Calculated properties

- amorphous Ni56Y36Si8: DFT (r2SCAN) (remark: a learned potential made the glass; the density missed its lab check) tensile modulus 63.826 GPa, mean coordination by solid-angle shells 11.307, mean bond length by solid-angle shells 2.865 Å
- Zr–Mo glass (75 at.% Zr and 25 at.% Mo): DFT (r2SCAN) (remark: a learned potential made the glass) tensile modulus 53.219 GPa